Calculated properties

Zr6CoIn2 (P-62m) was studied in rev-vdW-DF2, where its density of states within about 0.4 eV of the Fermi level equals 1.174 states/eV per atom.

cubic Pd3Ba4 (#220) was studied in DFT-PBEsol, where its density of states within about 0.4 eV of the Fermi level equals 0.545 states/eV per atom.

Rh substituting for Co in tetragonal CoRuY2 (#123) (1 in 8) was studied in DFT-r2SCAN (remark: doubtful: the cells may be in different spin or electronic states, so their differences needn't come from the stated change), where its density of states within about 0.4 eV of the Fermi level equals 0.693 states/eV per atom and its net spin moment of the cell equals 4.233 μB.

monoclinic NiCo2Fe9Mn3 (#8) was studied in HSEsol, where its density of states within about 0.4 eV of the Fermi level equals 0.412 states/eV per atom, its spin polarisation near the Fermi level equals -51.11 % and its largest spin moment on one atom equals 3.398 μB.